Simulation summary

According to LAK on r2SCAN geometries, an O atom (bonded to 3 In and 1 Ga; 2.88 Å from the defect) at an O vacancy (charge +2; the missing O was bonded to 1 In, 1 Ga and 1 Zn; nearest metals In at 1.9 Å, Zn at 2.0 Å, Ga at 2.5 Å, Ga at 3.1 Å and Ga at 3.3 Å) in amorphous InGaZnO4 (cooled at 270 K/ps) (remark: such values missed their lab check; a learned potential made the glass) has a quadrupole coupling C_Q of ¹⁷O of 2.11 MHz.